| Formula | Case | Functional | Remark | Result |
|---|---|---|---|---|
| pristine TiN(100) | reaction [CH3O]* + Mo(CO)6 → [CH3O]Mo(CO)5* + CO at a full inhibitor layer of trimethoxy(propyl)silane (bound by Si(nPr)(OMe)3 → SiC5H13O2* + CH3O*; 1.7 per nm²), lateral cell area: 1.78 nm² | r²SCAN+rVV10 | not checked against measurements | energy change of reaction from isolated reactants to adsorbed products -0.02 eV |
| aminated monoclinic HfO2(001), with 3.8 bridging NH2 and 3.8 bridging OH per nm² | reaction HfCl4 → HfCl3* + Cl*, 1.06 nm² cell | HSE06-D3(BJ)//r²SCAN+rVV10 | not checked against measurements; the slab has a lower form | energy change of reaction from isolated reactants to adsorbed products -2.03 eV |
| hydroxylated m-ZrO<sub>2</sub>(-111) with 4.5 bridging OH/nm² | reaction O-H* + Ru(C6H6)(chd) → O-Ru(chd)(C6H6·H)* (Ru(C6H6)(chd) = (benzene)(1,3-cyclohexadiene)ruthenium), lateral cell area: 1.33 nm² | rev-vdW-DF2//r²SCAN+rVV10 | not checked against measurements | reaction energy to the adsorbed products relative to the separated reactants (annealed surface) 0.33 eV |
| bare Co(0001) | reaction MoO2Cl2 → MoOCl2* + O* at a full inhibitor layer of butylphosphonic acid (bound by BuPO3H2 → PC4H10O3* + ½ H2; 5.4 per nm²), less one molecule per cell,, 1.47 nm² cell | optB88-vdW//r²SCAN+rVV10 | not checked against measurements; the inhibitors move aside, over an unknown barrier | energy change of reaction from isolated reactants to adsorbed products -0.78 eV |
| a-Al<sub>2</sub>O<sub>3</sub> with a surface OH coverage of 7.2 per nm² | reaction MoCl5 → MoCl4* + Cl* at a full inhibitor layer of (dimethylamino)dimethyl(3,3,3-trifluoropropyl)silane (bound by SiMe2(C2H4CF3)(NMe2) + H* → SiC5H10F3* + C2H7N; 1.8 per nm²), lateral cell area: 1.11 nm² | optB88-vdW//r²SCAN+rVV10 | not checked against measurements; a product has no bond to the surface, and might desorb; a surface atom is drawn up, over an unknown barrier; one patch of a glass that a learned potential made; other bonds change too; the slab has a lower form | energy change of reaction from isolated reactants to adsorbed products -1.56 eV |
| bare Ru(0001) slab | reaction CoCp2 → C10H9Co* + H* (by C-H scission; CoCp2 = bis(cyclopentadienyl)cobalt) at a full inhibitor layer of acetylacetone (enol) (bound by Hacac → C5H7O2* + ½ H2; 2.5 per nm²), lateral cell area: 1.57 nm² | r²SCAN+rVV10 | not checked against measurements; the inhibitors move aside, over an unknown barrier | energy change of reaction from isolated reactants to adsorbed products -0.51 eV |
| wurtzite-structure (B4) CoO(0001) with 5.7 bridging OH per nm², standing in for the native oxide of cobalt | reaction O-H* + Ru(PhEt)(Et-chd) → O-Ru(PhEt)(Et-chd·H)* (Ru(PhEt)(Et-chd) = (1-ethyl-1,4-cyclohexadiene)(ethylbenzene)ruthenium), lateral cell area: 1.40 nm² | rev-vdW-DF2//r²SCAN+rVV10 | not checked against measurements; this method nearly closes the oxide's gap | energy change of reaction from isolated reactants to adsorbed products -0.29 eV |
| W(110) with a (2×1) overlayer of 0.5 ML O in threefold hollow sites | reaction MoO2Cl2 → MoO2Cl* + Cl* at a full inhibitor layer of aniline (bound by aniline → C6H6N* + ½ H2; 3.5 per nm²), lateral cell area: 1.70 nm² | optB88-vdW//r²SCAN+rVV10 | not checked against measurements | energy change of reaction from isolated reactants to adsorbed products 0.29 eV |
| bare Mo(110) slab | reaction C5H14NSi* → CH2* + C4H12NSi* at a full inhibitor layer of (dimethylamino)trimethylsilane (bound by SiMe3(NMe2) → SiC5H14N* + ½ H2; 2.0 per nm²), lateral cell area: 1.54 nm² | rev-vdW-DF2//r²SCAN+rVV10 | r2SCAN+rVV10 missed its lab check on layers' densities and losses; the products may lie far above their lowest places | E<sub>rxn</sub>, adsorbed final state -0.27 eV |
| 2×1-reconstructed Ge(100) with both atoms of each dimer terminated by one H apiece | reaction Ge-H* + MoOCl4 → Ge-Cl* + MoHOCl3, lateral cell area: 1.28 nm² | optB88-vdW//r²SCAN+rVV10 | not checked against measurements | energy change of reaction from isolated reactants to adsorbed products -0.58 eV; energy of the separated products relative to the separated reactants -0.11 eV; ΔE<sub>des</sub> (gaseous product) 0.48 eV |
| a-SiO<sub>2</sub> with a surface OH coverage of 4.1 per nm² | reaction C10H23OSi* + H* → C10H24OSi at a full inhibitor layer of (dimethylamino)dimethyl(octyl)silane (bound by SiMe2(nOct)(NMe2) + H* → SiC10H23* + C2H7N; 2.8 per nm²), lateral cell area: 1.45 nm² | ωB97M-V//r²SCAN+rVV10 | r2SCAN+rVV10 missed its lab check on layers' densities and losses; one patch of a glass that a learned potential made; the slab has a lower form | E<sub>rxn</sub>, adsorbed final state 1.77 eV; ΔE<sub>rxn</sub> to the separated products 3.08 eV; ΔE<sub>des</sub> (gaseous product) 1.31 eV |
| amorphous WO3 with 4.1 OH per nm² (a model of tungsten's native oxide) | reaction Ru(chd)(CO)3 → C9H7O3Ru* + H* (by C-H scission; Ru(chd)(CO)3 = tricarbonyl(1,3-cyclohexadiene)ruthenium), 1.46 nm² cell | r²SCAN+rVV10 | not checked against measurements; one patch of a glass that a learned potential made; the product isn't quite the equation's | energy change of reaction from isolated reactants to adsorbed products 0.44 eV |
| Si<sub>0.5</sub>Ge<sub>0.5</sub>(100)-(2×1):H (1 H per dimer atom) | reaction Ge-H* + RuCp2 → Ge-Ru(C5H5)* + CpH (RuCp2 = bis(cyclopentadienyl)ruthenium), lateral cell area: 1.22 nm² | HSE06-D3(BJ)//r²SCAN+rVV10 | not checked against measurements; one random arrangement of the alloy | energy change of reaction from isolated reactants to adsorbed products 1.06 eV; energy of the separated products relative to the separated reactants 1.83 eV; ΔE<sub>des</sub> (gaseous product) 0.77 eV |
| bare NiSi(010), in the setting Pnma, whose b is the shortest axis | reaction Ru(EtCp)2 → C14H17Ru* + H* (by C-H scission; Ru(EtCp)2 = bis(ethylcyclopentadienyl)ruthenium), 1.13 nm² cell | r²SCAN+rVV10 | not checked against measurements; the slab has a lower form | energy change of reaction from isolated reactants to adsorbed products -1.84 eV |
| H-terminated Si(110) (one H per top-layer Si atom) | reaction Si3H8 → SiH2(SiH3)* + SiH3* (opening one of the surface's Si-Si bonds), lateral cell area: 1.25 nm² | HSE06-D3(BJ)//r²SCAN+rVV10 | not checked against measurements | reaction energy to the adsorbed products relative to the separated reactants (annealed surface) 0.39 eV |
| amorphous RuO<sub>2</sub> film on Ru(0001) bearing 3.8 OH/nm² (model of the native oxide on Ru) | reaction hexyne → C6H10* (in which the surface's O-H bond parts; hexyne = 3-hexyne), lateral cell area: 1.57 nm² | optB88-vdW//r²SCAN+rVV10 | not checked against measurements; its electronic state is in doubt; one patch of a glass that a learned potential made | energy change of reaction from isolated reactants to adsorbed products -3.16 eV |
| amorphous Si<sub>3</sub>N<sub>4</sub> film surface with NH<sub>2</sub> and NH site densities of 4.3 and 4.3 nm⁻², respectively | reaction [C6H5O]* + Ru(tmm)(CO)3 → [C6H5O]Ru(tmm)(CO)2* + CO (Ru(tmm)(CO)3 = tricarbonyl(trimethylenemethane)ruthenium) at a full inhibitor layer of phenol (bound by phenol → C6H5O* + H*; 1.7 per nm²), less one molecule per cell,, lateral cell area: 1.16 nm² | ωB97M-V//r²SCAN+rVV10 | not checked against measurements; its edge-sharing tetrahedra may be unusually reactive; one patch of a glass that a learned potential made; the slab has a lower form | energy change of reaction from isolated reactants to adsorbed products 0.62 eV; energy of the separated products relative to the separated reactants 0.92 eV |
| bare Cu(111) slab | reaction Ru(PhEt)(Et-chd) → Ru(PhEt)* + Et-chd* (Ru(PhEt)(Et-chd) = (1-ethyl-1,4-cyclohexadiene)(ethylbenzene)ruthenium), lateral cell area: 1.48 nm² | r²SCAN+rVV10 | not checked against measurements | energy change of reaction from isolated reactants to adsorbed products -1.99 eV |
| bare Pt(111) slab | reaction [C4H7O]* + MoCl5 → Cl* + [C4H7O]MoCl4* at a full inhibitor layer of butanal (bound by butanal → C4H7O* + ½ H2; 5.4 per nm²), lateral cell area: 1.67 nm² | rev-vdW-DF2//r²SCAN+rVV10 | not checked against measurements; the reference layer relaxed to a lower form | energy change of reaction from isolated reactants to adsorbed products 1.09 eV |
| native oxide of molybdenum, modeled as amorphous MoO<sub>3</sub> with 4.1 OH per nm² | reaction MoCl5 → MoCl4* + Cl* at a full inhibitor layer of acetic acid (bound by AcOH + OH* → C2H3O2* + H2O; 4.1 per nm²), lateral cell area: 1.46 nm² | r²SCAN+rVV10 | not checked against measurements; a product has no bond to the surface, and might desorb; a structure isn't fully relaxed; may be too low, as electrons probably enter the slab's coarsely sampled conduction band; one patch of a glass that a learned potential made; the reference layer relaxed to a lower form | energy change of reaction from isolated reactants to adsorbed products -1.50 eV |
| hydroxylated hexagonal La<sub>2</sub>O<sub>3</sub>(0001) (10.0 OH/nm²) | reaction O-H* + MoCl5 → O-MoCl4* + HCl at a full inhibitor layer of aniline (bound by aniline + OH* → C6H6N* + H2O; 3.3 per nm²), less one molecule per cell,, lateral cell area: 1.20 nm² | HSE06-D3(BJ)//r²SCAN+rVV10 | not checked against measurements; other bonds change too; the slab has a lower form; the surface has many forms, and lower ones may exist | energy of the separated products relative to the separated reactants -2.36 eV |
| distorted bare cubic TaN(100) surface | reaction Hf(NMe2)4 → C8H23HfN4* + H* (by C-H scission, on the surface's metal atoms; Hf(NMe2)4 = tetrakis(dimethylamido)hafnium) at a full inhibitor layer of ethanol (bound by EtOH → C2H5O* + ½ H2; 7.8 per nm²), less one molecule per cell,, lateral cell area: 1.54 nm² | rev-vdW-DF2//r²SCAN+rVV10 | not checked against measurements; a product has no bond to the surface, and might desorb; its electronic state is in doubt; the ideal slab's distortion is peculiar to this cell | energy change of reaction from isolated reactants to adsorbed products 0.69 eV |